Calculated properties

| compound | space group | case | method | remark | result |
|---|---|---|---|---|---|
| CaCdPb | P-62m | r2SCAN-optimized geometry | LAK + Boltzmann transport with a constant relaxation time | the same calculation in r2SCAN missed its lab check on Hall coefficients for a constant mean free path; a component's sign depends on the scattering that is assumed | ordinary low-field Hall coefficient RH for B ∥ a at 295 K (negative for electrons) 0.125 ×10⁻¹⁰ m³/C; ordinary Hall coefficient R0 in the low-field limit (T = 295 K, H ∥ c, negative for electrons) -1.27 ×10⁻¹⁰ m³/C; directionally averaged low-field Hall coefficient R0 at T = 295 K -0.341 ×10⁻¹⁰ m³/C |
| cyclo-CH2CH2CH2CH2CH2CH2_ads at the Mo(321) surface | - | - | r2SCAN+rVV10//rev-vdW-DF2 | the same calculation in rev-vdW-DF2 missed its lab check | energy of adsorption (negative = exothermic) -0.85 eV; formation energy relative to CH4(g) and H2(g) 3.49 eV |
| amorphous Si2N2O with 1.7 NH2, 3.4 OH and 3.4 NH per nm² | - | C atom (in C5HF6O2, which has no bond to the surface; bonded to O and 2 C; one of 2 alike) of reacted hexafluoroacetylacetone (enol) (split into C5HF6O2 (with no bond to the surface) and H (on N)), at a coverage of 0.85/nm² | HSE06 ΔSCF on r2SCAN+rVV10 geometries | not checked against measurements; one small patch, and a learned potential made the glass; the surface is metastable, as it has a lower form; other products may be lower | change in carbon 1s binding energy from that of carbon bonded to O and 2 C in gaseous hexafluoroacetylacetone at heavy-atom distances of 1.31, 1.36 and 1.52 Å -2.56 eV |
| LuCoC2 | Amm2 | r2SCAN-optimized geometry with lattice parameters a < b < c | LAK + Boltzmann transport with a constant mean free path | the same calculation in r2SCAN missed its lab check; so anisotropic that a polycrystal's value can lie far from the mean | effective carrier density derived from the magnitude of the averaged Hall coefficient at 295 K 4.35 ×10²² cm⁻³; Hall-effect mobility at 295 K per nm of carrier mean free path 0.663 cm2/V·s |
| reaction between adsorbed Pt(CH2CHCH2) and adsorbed H giving adsorbed Pt and adsorbed CH3CHCH2 on Si-terminated PtSi(011) (indexed with b < a < c) | - | - | RPBE//rev-vdW-DF2 | the saddle is mainly another motion than the bond's breaking | activation energy Ea (reference: reactants adsorbed separately) 1.53 eV |
| cyclo[CH(SiI3)CHCHCHCH] on the Si termination of tetragonal MoSi2(112) | - | - | RPBE//rev-vdW-DF2 | the same calculation in rev-vdW-DF2 missed its lab check | energy of adsorption (negative = exothermic) -0.56 eV; ΔEf [HI(g)/SiH4(g)/CH4(g)/H2(g) reference] 4.32 eV |
| bare W(110) | - | HfI4 adsorbed on a full inhibitor layer of butanethiol (bound by BuSH → C4H9* + S* + ½ H2; 2.7 per nm²), 1.48 nm² cell | r2SCAN+rVV10 | - | d_min(Hf_molecule–S_inhibitor) 2.71 Å; precursor Hf height relative to the top of the undisturbed layer (highest heavy atom) 0.0 Å; net Bader charge on the adsorbed molecule -0.04 e |
| InGaZnO4 | P2/m | vacancy of In next to a vacancy of O, with its cations ordered, on the In site with 6 O neighbours at a mean 2.19 Å and the O site with 3 In + 1 Zn neighbours at a mean 2.12 Å, net spin 2 μB at charge +1 and 1 μB at charge 0 | HISS | one charge is never the lowest (negative U); such values missed their lab check | vertical emission energy for radiative electron capture at charge state +1 1.51 eV; Franck-Condon photoionization energy for hole release from charge +1 2.53 eV |